Simulation summary

| formula | system | method | remark | result |
|---|---|---|---|---|
| CH3CH2CH2CH* dissociation to CH3CH2CH2C* + H* on the RuAl(110) surface exposing both Al and Ru | - | optB88-vdW//rev-vdW-DF2 | the same calculation in rev-vdW-DF2 missed its lab check; no saddle was found on the path | activation energy along the proposed path, from the adsorbed reactant 0.19 eV |
| Si2H6(ads) → 2 SiH3(ads) on NiSi2(111) (Si-terminated) with a preadsorbed Cl coverage of 9.5 nm⁻² | lateral cell area: 1.15 nm² | rev-vdW-DF2 | this method missed its lab check on clean surfaces' barriers; the surface itself rearranges; the layer rearranges into a higher form than its reference, and a lower one may exist; no saddle, and the path may rise further | activation energy along the proposed path, from the adsorbed reactant 3.53 eV; energy of the highest point on the proposed reaction path with respect to the isolated adsorbed products 2.55 eV; highest energy on the proposed pathway, relative to the vapour-phase reactant 3.26 eV |
| reaction AlH(Cp)* → AlH* + (Cp)* on Al-terminated NiAl(100) | - | optB88-vdW//rev-vdW-DF2 | the same calculation in rev-vdW-DF2 missed its lab check; an adsorbate's ring lies on the surface, and has nearly left its metal; the barrier may be far too high, as the path may not begin at the reactant's lowest pose; no saddle, as the path falls straight to the products | activation energy along the proposed path, from the adsorbed reactant 0.62 eV |
| SiH3N(CH3)2* dissociation into SiH2N(CH3)2* and H* on Si-terminated CoSi2(111) with 5.4 preadsorbed Co atoms per nm² | lateral cell area: 1.12 nm² | RPBE//rev-vdW-DF2 | an adsorbed state may be short-lived; it may split as it lands; no saddle was found on the path | activation energy along the proposed path, from the adsorbed reactant 0.01 eV |
| the reaction Si2Cl6* → SiCl2SiCl3* + Cl* on Si-terminated TaSi2(10-12) precovered with 15.7 F per nm² | 1.53 nm² cell | optB88-vdW//rev-vdW-DF2 | the same calculation in rev-vdW-DF2 missed its lab check on clean surfaces' barriers; the surface itself rearranges; the layer rearranges into a lower form than its reference; the layer has a lower arrangement that the search missed; the barrier may be far too high, as the path may not begin at the reactant's lowest pose; counts from the reactant's rearranged layer; the top may be too high, as its layer is in a higher form than the reactant's; the search may have missed a lower arrangement of the layer; may include a further rebuilding of the surface; no saddle was found on the path | activation energy along the proposed path, from the adsorbed reactant 2.24 eV |
| reaction Ir(C2H4)2(Cp)* → Ir(cyclo[CCHCHCHCH])(C2H4)2* + H* on Ir(211) precovered with 7.7 CO per nm² | lateral cell area: 1.82 nm² | rev-vdW-DF2 | this method missed its lab check on clean surfaces' barriers; the barrier may be far too high, as the top wasn't joined to the reactant; no saddle, as the path falls straight to the products | activation energy along the proposed path, from the adsorbed reactant 1.18 eV |
| surface step W(CH3)6* → W(CH3)5* + CH3* on Si-terminated tetragonal WSi2(112) with a preadsorbed Cl coverage of 6.4 nm⁻² | lateral cell area: 1.24 nm² | r2SCAN+rVV10//rev-vdW-DF2 | the same calculation in rev-vdW-DF2 missed its lab check on clean surfaces' barriers; the surface itself rearranges; an adsorbed state may be short-lived; only a state on top of the layer, and a chemisorbed one may have been missed; the layer has a lower arrangement that the search missed; the layer rearranges into a higher form than its reference, and a lower one may exist; may include a further rebuilding of the surface; no saddle, as the path falls straight to the products; further bonds break past the saddle; the top lies below the separated reactants or products | activation energy along the proposed path, from the adsorbed reactant -0.01 eV |
| reaction TiCpNCl3* → TiCpCl3* + N* on N/Ti-terminated TiN(100) | - | rev-vdW-DF2 | this method missed its lab check; no saddle was found on the path | activation energy along the proposed path, from the adsorbed reactant 2.76 eV |
| SiH2CH3(ads) → SiHCH3(ads) + H(ads) on the Pt(111) surface | - | RPBE//rev-vdW-DF2 | no saddle was found on the path; a reactant or product has no intact minimum; further bonds break past the saddle; the top lies below the separated reactants or products | activation energy along the proposed path, from the adsorbed reactant -0.01 eV |
| elementary step *SiH3N(CH3)2 → *SiH2N(CH3)2 + *H over Sc/Si-terminated ScSi(010) (lattice parameters ordered c < a < b) | - | RPBE//rev-vdW-DF2 | no saddle, as the path falls straight to the products; the top lies below the separated reactants or products | activation energy along the proposed path, from the adsorbed reactant -0.01 eV; highest energy on the proposed pathway, relative to the vapour-phase reactant -0.61 eV |
| reaction Al(CH3CH(CH2)CH3)2* → Al(CH3CH(CH2)CH3)* + CH3CH(CH2)CH3* on Al-terminated D023-ZrAl3(110) | - | optB88-vdW//rev-vdW-DF2 | the same calculation in rev-vdW-DF2 missed its lab check; no saddle, as the path falls straight to the products; the top lies below the separated reactants or products | activation energy along the proposed path, from the adsorbed reactant -0.08 eV |
| elementary step MoF2* + * → MoF* + F* on Mo5Si3(110) with Si termination | - | rev-vdW-DF2 | this method missed its lab check; no saddle, as the path falls straight to the products | activation energy along the proposed path, from the adsorbed reactant 0.04 eV |
| reaction Al(C2H5)2(acac)* → Al(C2H5)2* + acac* on Al/Cu-terminated η2-CuAl(001) (axes b < c < a) | acac: acetylacetonate | optB88-vdW//rev-vdW-DF2 | the same calculation in rev-vdW-DF2 missed its lab check; no saddle, and the path may rise further | activation energy along the proposed path, from the adsorbed reactant 1.49 eV; highest energy on the proposed pathway, relative to the vapour-phase reactant -1.03 eV |
| reaction Al(CH3CH(CH2)CH3)3I* → Al(CH3CH(CH2)CH3)3* + I* on Al/Cu-terminated θ-CuAl2(101) | - | RPBE//rev-vdW-DF2 | no saddle was found on the path; the top lies below the separated reactants or products | activation energy along the proposed path, from the adsorbed reactant -0.05 eV |
| the reaction SiH2I2* → SiHI2* + H* on Ni-terminated δ-Ni2Si(100) (axes b < a < c) precovered with 5.7 CO per nm² | 1.05 nm² cell | RPBE//rev-vdW-DF2 | the layer rearranges into a higher form than its reference, and a lower one may exist; it may split as it lands; no saddle was found on the path | activation energy along the proposed path, from the adsorbed reactant 0.01 eV |
| decomposition of adsorbed SiBr2I2 to adsorbed SiBr2I and adsorbed I on silicon-terminated TiSi(210) (indexed with b < c < a) | - | RPBE//rev-vdW-DF2 | an adsorbate has partly split; it probably has a faster way to split; no saddle, as the path falls straight to the products; further bonds break past the saddle | activation energy along the proposed path, from the adsorbed reactant 0.07 eV |